First-principles data

r²SCAN predicts that the (121) surface of perovskite GdScO$_3$ (top layer O, then 2 O, O and O, from the bulk band edges) has an ionization energy of 6.70 eV.

HSE predicts that the (110) surface of TaBO$_4$ in I4$_1$/amd (top layer 2 O, then TaB, from the bulk band edges) has an ionization energy of 9.43 eV.

HSE predicts that the (001) surface of CsCuBr3 in C2221 (ending in half a plane of CsBr over Br, from the bulk band edges) has an ionization energy of 6.99 eV.

r2SCAN+U gives the (001) surface of Sr2FeTaO6 in P21/c (ending in 2 O over FeTa, from the bulk band edges) an ionization energy of 6.39 eV.

r²SCAN gives the (112) surface of Cs$_2$CuF$_6$ in I4/mmm (top layer 2 F, then Cs$_2$CuF$_2$, from the bulk band edges) an ionization energy of 7.89 eV.

r²SCAN predicts that the (112) surface of Rb$_2$Co$_3$S$_4$ in Ibam (top layer half a layer of Co, then RbS, from the bulk band edges) has an ionization energy of 4.12 eV.

HSE gives the (10$\bar{1}$1) surface of MgNi$_4$O$_8$ in R$\bar{3}$m (top layer O, then O and MgNi$_2$, from the bulk band edges) an ionization energy of 7.19 eV.

r2SCAN+U predicts that the (110) surface of Sr$_2$Mn$_2$O$_5$ in Pbam (top layer MnO, then Sr, from the bulk band edges) has an ionization energy of 4.48 eV.